DFT results

* 4H-carborundum (P6₃mc), defect pair of interstitial carbon and titanium replacing silicon, polytype 4H, total charge Q = -1, local symmetry Cs: DFT-r2SCAN length of the defect's C-C bond 1.382 Å, net spin magnetic moment 1 μB